DFT-LDA predicts that Ag8CuSn3 [P3m1] (at 2 GPa) (remark: doubtful) has a density of states within about 0.4 eV of the Fermi level of 0.351 states/eV per atom.
OFR2 gives ZrTiMn2Cu8Ga4 [I4/mmm, no. 139] a density of states within about 0.4 eV of the Fermi level of 0.359 states/eV per atom, a spin polarisation near the Fermi level of 11.43 % and a largest spin moment on one atom of 3.755 μB.
SCAN+rVV10 gives TaVAl6 [Cmmm, no. 65] a density of states within about 0.4 eV of the Fermi level of 0.202 states/eV per atom.
DFT (PBEsol) predicts that IrGe4 [P3121] (+2% uniaxial strain along [11-20], other dimensions held) has a density of states within about 0.4 eV of the Fermi level of 0.248 states/eV per atom, an energy relative to the unstrained cell of 4.016 meV/atom and a uniaxial stress, positive in tension of 3.659 GPa.
SOGGA11 gives Co2NiIr2Al5 [P1] (Cm order) a density of states within about 0.4 eV of the Fermi level of 0.479 states/eV per atom, a spin polarisation near the Fermi level of 3.68 % and a largest spin moment on one atom of 0.358 μB.
SCAN+rVV10 predicts that Sb3Ga3N5As [P3m1] (at 3 GPa) has a density of states within about 0.4 eV of the Fermi level of 0.217 states/eV per atom.
r2SCAN meta-GGA gives Ta2Ir5RuGe4 [I4/mmm, no. 139] a density of states within about 0.4 eV of the Fermi level of 0.400 states/eV per atom.
SG4 gives WTaRe2Te8 [Imm2] (remark: doubtful: the average over energy may be far from the value at the Fermi level itself, and can even change the other way) a density of states within about 0.4 eV of the Fermi level of 0.578 states/eV per atom.
HSEsol gives AlGaNAs [Pmm2, no. 25] (Pmm2 order with 67% unlike pairs) a density of states within about 0.4 eV of the Fermi level of 0.073 states/eV per atom.
r2SCAN meta-GGA predicts that Ni2Au3CuSn6 [P-31c, no. 163] has a density of states within about 0.4 eV of the Fermi level of 0.379 states/eV per atom and an energy relative to the P-31m order with 67% unlike pairs of 0.834 meV/atom.
DFT (PBEsol) predicts that Cu5AuAgIn5 [Cm, no. 8] has a density of states within about 0.4 eV of the Fermi level of 0.274 states/eV per atom.
DFT (PBEsol) gives W5SiN6 [P3m1, no. 156] a density of states within about 0.4 eV of the Fermi level of 0.498 states/eV per atom, a shear modulus (Hill average) of 82.32 GPa, a Young's modulus (Hill average) of 227.0 GPa, an elastic constant C11 of 396.4 GPa, an elastic constant C12 of 251.1 GPa and an elastic constant C13 of 233.1 GPa.
r2SCAN meta-GGA gives Cu2CoS3 [Pmmn, no. 59] (+1% uniaxial strain along [001]) a density of states within about 0.4 eV of the Fermi level of 0.590 states/eV per atom.
BEEF-vdW gives MnCu2Zn [P4/mmm, no. 123] (-0.5% biaxial strain in the (001) plane) a density of states within about 0.4 eV of the Fermi level of 0.630 states/eV per atom and a largest spin moment on one atom of 3.186 μB.
PBEsol+SOC predicts that Al9Ga3N2 [P-3m1, no. 164] has a density of states within about 0.4 eV of the Fermi level of 0.340 states/eV per atom.
r2SCAN meta-GGA predicts that Sn7SSe5Te [R3m, no. 160] (on the lattice of Ge7SSe5Te) has a density of states within about 0.4 eV of the Fermi level of 0.167 states/eV per atom.
TM predicts that YPo [R-3m] has a density of states within about 0.4 eV of the Fermi level of 0.649 states/eV per atom.
WC predicts that SrCaPt6In4 [P6/mmm, no. 191] (remark: doubtful) has a density of states within about 0.4 eV of the Fermi level of 0.270 states/eV per atom.
TPSS predicts that TiCo6Ge6 [P6/mmm, no. 191] has a density of states within about 0.4 eV of the Fermi level of 0.716 states/eV per atom.
r²SCAN+D3(BJ) predicts that Zr2Pt2Se7Te [P3m1] has a density of states within about 0.4 eV of the Fermi level of 0.180 states/eV per atom.
DFT-LDA gives TaNbWMo [Imm2, no. 44] a density of states within about 0.4 eV of the Fermi level of 0.738 states/eV per atom.
TM predicts that Sr2ScFe3O9 [P-3m1, no. 164] has a density of states within about 0.4 eV of the Fermi level of 0.352 states/eV per atom, a spin polarisation near the Fermi level of -54.01 % and a largest spin moment on one atom of 2.872 μB.
r2SCAN meta-GGA gives Sr3Ag2Zn2Sb4 [P-3m1, no. 164] a density of states within about 0.4 eV of the Fermi level of 0.073 states/eV per atom.
PBEsol+SOC predicts that Co8Li3ZnGe4 [I4/mmm] has a density of states within about 0.4 eV of the Fermi level of 0.672 states/eV per atom.